With DFT (PBE), we obtain for GaScO3 (space group R-3) (on the lattice of GaAlO3) an avg. NN distance r_NN of 1.887 angstrom and a ⟨d_NN⟩ (Sc site, 6-fold coordination) of 2.037 angstrom.
With DFT (PBEsol), we obtain for a sheet of TaSe2 (+1% biaxial strain in its plane) an avg. NN distance r_NN of 2.595 angstrom, an out-of-plane distance between the outermost atoms of 3.319 angstrom, a shortest bond length from Se to its first coordination sphere of 2.595 angstrom and a maximum first-shell bond length around selenium of 2.595 angstrom.
Calculations on Cd2SSe (space group Cm) (+3% shear strain between [100] and [010]) with r2SCAN meta-GGA yield an avg. NN distance r_NN of 2.584 angstrom, a shortest bond length from S to its first coordination sphere of 2.553 angstrom and a maximum first-shell bond length around sulfur of 2.581 angstrom.
Calculations on an atomically thin sheet of MgGeSe₃ (using the CdGeSe₃ cell parameters) with DFT (PBEsol) yield an avg. NN distance r_NN of 2.596 angstrom, an out-of-plane distance between the outermost atoms of 6.414 angstrom and a ⟨d_NN⟩ (Mg site, 6-fold coordination) of 2.739 angstrom.
Calculations on Fe₂AsO₅ (space group I4₁/amd) (using the Fe₂PO₅ cell parameters) with DFT (PBEsol) yield an avg. NN distance r_NN of 1.789 angstrom and a ⟨d_NN⟩ (As site, 4-fold coordination) of 1.671 angstrom.
With PBE+D3(BJ), we obtain for an atomically thin sheet of ordered ZrSe₁.₅Te₀.₅ an avg. NN distance r_NN of 2.717 angstrom, an out-of-plane distance between the outermost atoms of 9.584 angstrom, a unit-cell parameter a of 3.763 angstrom and a ⟨d_NN⟩ (Zr site, 6-fold coordination) of 2.737 angstrom.
Calculations on an atomically thin sheet of ordered GaSe₀.₅S₀.₅ with DFT (PBEsol) yield an avg. NN distance r_NN of 2.408 angstrom, an out-of-plane distance between the outermost atoms of 4.727 angstrom, a unit-cell parameter a of 3.671 angstrom and a ⟨d_NN⟩ (Ga site, 4-fold coordination) of 2.417 angstrom.
With rev-vdW-DF2, we obtain for α-SnO (under biaxial strain of +3% in the (001) plane, other dimensions fixed) an avg. NN distance r_NN of 2.277 angstrom, a shortest bond length from Sn to its first coordination sphere of 2.277 angstrom and a maximum first-shell bond length around tin of 2.277 angstrom.
Calculations on a sheet of ZrTe5 (+0.75% biaxial strain in its plane) with DFT (PBE) yield an avg. NN distance r_NN of 2.901 angstrom, an out-of-plane distance between the outermost atoms of 5.353 angstrom, a shortest bond length from Zr to its first coordination sphere of 2.974 angstrom and a maximum first-shell bond length around zirconium of 3.008 angstrom.
Calculations on La₃ReO₈ (space group Cmcm) (+1% axial strain along [100] at fixed cross-section) with DFT (PBEsol) yield an avg. NN distance r_NN of 2.080 angstrom, a shortest bond length from Re to its first coordination sphere of 1.842 angstrom and a maximum first-shell bond length around rhenium of 1.949 angstrom.
With DFT-LDA, we obtain for PdSnSb₂ (space group R3m) (using the NiSnSb₂ cell parameters) an avg. NN distance r_NN of 2.548 angstrom and a ⟨d_NN⟩ (Pd site, 4-fold coordination) of 2.491 angstrom.
Calculations on μ-Nb6Co7 (space group R-3m) (+3% biaxial strain in the (0001) plane, other dimensions held) with DFT (PBEsol) yield an avg. NN distance r_NN of 2.524 angstrom, a shortest bond length from Nb to its first coordination sphere of 2.624 angstrom and a maximum first-shell bond length around niobium of 3.158 angstrom.
Calculations on SnPtS₃Se (space group P3m1) (under biaxial strain of +1.6% in the (0001) plane, other dimensions fixed) with PBE+D3(BJ) yield an avg. NN distance r_NN of 2.527 angstrom, a shortest bond length from Pt to its first coordination sphere of 2.426 angstrom and a maximum first-shell bond length around platinum of 2.431 angstrom.
With r2SCAN meta-GGA, we obtain for Na₃V₆N₁₁ (space group P4bm) (under biaxial strain of +3.6% in the (100) plane, other dimensions fixed) an avg. NN distance r_NN of 1.916 angstrom, a shortest bond length from N to its first coordination sphere of 1.764 angstrom and a maximum first-shell bond length around nitrogen of 1.897 angstrom.
With DFT (PBEsol), we obtain for an atomically thin sheet of Bi₄Sb₂Te₉ (under an in-plane biaxial strain of +0.5%) an avg. NN distance r_NN of 3.043 angstrom, an out-of-plane distance between the outermost atoms of 7.464 angstrom, a shortest bond length from Te to its first coordination sphere of 2.968 angstrom and a maximum first-shell bond length around tellurium of 3.234 angstrom.
With DFT (PBE), we obtain for an atomically thin sheet of ZnO an avg. NN distance r_NN of 2.020 angstrom, an out-of-plane distance between the outermost atoms of 0.000 angstrom, a unit-cell parameter a of 2.856 angstrom and a ⟨d_NN⟩ (Zn site, 4-fold coordination) of 2.020 angstrom.